- KNaSe3 [Cmc21, orthorhombic]: r2SCAN+rVV10 ΔH_f -0.9 eV/atom
- Cs3H(SH)2 [C2]: r2SCAN+rVV10 volumetric mass density 3.61 g/cc, energy relative to competing phases 68 meV/atom, cohesive energy per atom 2.71 eV/atom
- H6IrMg2 [Fm-3m, cubic]: GGA-PBEsol ω_ln 57.8 meV, London penetration depth λ_L in the clean limit 85 nm, coherence length ξ of the defect-free superconductor 1 nm, superconducting gap variation over the Fermi surface 12 %, λ × mean-squared phonon energy 19508 meV²
- Bi(HF2)3 [Pm-3]: HSE06 ΔH_f -1.9 eV/atom
- GeSb2O6 [P312]: r²SCAN V/N 12 Å3/atom
- P2TeZr3 [P63/mmc, hexagonal]: r2SCAN, from the optical spectrum free-carrier plasma frequency ω_p 3.39 eV
- AlNaS2 [C2/c, monoclinic]: r2SCAN+rVV10 ΔH_f -1.4 eV/atom
- AgBaBi [P63/mmc, hexagonal]: r²SCAN magnetic moment per atom 0.0 Bohr magnetons per atom
- rutile GeO2 [P42/mnm]: r2SCAN, with polar phonons by Feynman's polaron Fröhlich polaron mass for electrons 0.328 m_0, large-polaron mass m_pol (holes) 2.239 m_0
- Mn8Al3B6 [Cmmm]: r²SCAN V/N 10 Å3/atom
- Th2MgSi2 [P4/mbm], wavelength: 633, thickness: 10: GGA-PBEsol smallest principal value of ħω_p 3.17 eV, middle principal plasma frequency normalised by the highest 0.74, reflectance R at λ = 633 nm 59 %, plasmonic figure of merit −ε′/ε″ at 633 nm 0.01, L* colour parameter 81, color coordinate a* 1
- RuAsO4 [Cmmm]: r²SCAN ΔH_f -1.1 eV/atom
- beta-Ni3Sb [Fm-3m, cubic]: r²SCAN ΔH_f -0.1 eV/atom; vs experiment: Ni3Sb (δ, Pmmn): formation enthalpy = -75.3 kJ/mol
- CuH2Rb [Immm, orthorhombic], temperature: 600, bands: hse06, doping: 21: Boltzmann transport at a constant relaxation time (r2SCAN's bands fitted to HSE06's, with spin-orbit coupling) n-type PF_max (600 K, τ = 10 fs) 15.4 μW/(cm K²), n-type PF_max (best axis, 600 K, τ = 10 fs) 22.7 μW/(cm K²), n-type power factor anisotropy at 600 K (best-axis peak over worst-axis value at the same doping) 2.2, S (p-type, 10²¹ cm⁻³, 600 K, constant τ) 116 μV/K, hole conductivity effective mass at p = 10²¹ cm⁻³ and 600 K 1.31 m_0, N_v*K* at 600 K for a hole density of 10²¹ cm⁻³ 2.1
- half-Heusler LiZnAs [F-43m]: r2SCAN+rVV10 volumetric mass density 4.81 g/cc, energy relative to competing phases -123 meV/atom, cohesive energy per atom 2.73 eV/atom; vs experiment: density = 4.58 g/cm³ (zincblende)
- DyNaO6Ti2 [Pmc21, orthorhombic]: r²SCAN V/N 11 Å3/atom
- AuNbO2Br4 [I4/m]: r2SCAN+rVV10 volumetric mass density 5.49 g/cc, energy relative to competing phases 406 meV/atom, cohesive energy per atom 3.64 eV/atom, electronic DOS g(E_F) 0.26 per eV per atom
- Cl3FPb2 [P-4m2, tetragonal]: r²SCAN V/N 23 Å3/atom
- Li13(PNO3)(PO4)3 [Pm]: HSE06 calculated minimum vertical gap between the valence and conduction bands 5.65 eV
- HBO2 [P21], gap: G0W0, wavelength: 157, thickness: 500: r2SCAN+rVV10 with independent particles and G0W0's gap, where absorption reaches 1 per μm (remark: 0.34 eV above the gap) photon energy at which the absorption coefficient reaches 1 μm⁻¹ 11.20 eV
- Th2CuSi3 [P-6m2]: GGA-PBEsol line resistivity at 8 nm linewidth and 300 K (square cross-section) 23.0 μΩ-cm
- Sr2GeO4 [P21/c]: r²SCAN magnetic moment per atom 0.0 Bohr magnetons per atom
- AlInK2Te4 [I-42m, tetragonal]: r2SCAN+rVV10 magnetic moment per atom 0.0 Bohr magnetons per atom
- Pd2S3Tl [R-3m, rhombohedral]: r2SCAN+rVV10 volumetric mass density 6.68 g/cc, energy relative to competing phases 6 meV/atom, cohesive energy per atom 3.86 eV/atom
- AgPb3Rb [I4mm, tetragonal]: isotropic Eliashberg theory in PBEsol superconducting T_c within the isotropic approximation to Eliashberg theory 1.0 K
- Cd2CsCuSe3 [Ama2, orthorhombic]: G₀W₀@r2SCAN calculated smallest vertical QP gap minus fundamental QP gap (G₀W₀ without e–h interaction) 0.00 eV
- SbSeTh [P4/nmm, tetragonal]: isotropic Eliashberg theory in PBEsol superconducting T_c within the isotropic approximation to Eliashberg theory 0.0 K
- Bi4Br2Ru [C2/m, monoclinic]: r2SCAN+rVV10, averaged at 300 K ⟨m_h*⟩ 3.21 m_0
- BiMgNaO4 [Imma, orthorhombic]: HSE06 calculated energy gap 2.5 eV
- Ni2Ga2Ge [P-3m1]: r²SCAN magnetic moment per atom 0.0 Bohr magnetons per atom
- F2I4W [C2/m, monoclinic], element: I: r2SCAN+rVV10 principal component of the electric field gradient at the iodine nucleus 35.58 10²¹ V/m², field-gradient asymmetry (V_xx − V_yy)/V_zz at the I nucleus 0.31, ¹²⁷I quadrupolar coupling constant C_Q 591.9 MHz, highest ¹²⁷I NQR frequency 174.3 MHz
- skutterudite Os4Sb12Sr: r²SCAN volumetric mass density 9.28 g/cc, energy relative to competing phases -17 meV/atom, cohesive energy per atom 4.02 eV/atom, electronic DOS g(E_F) 0.87 per eV per atom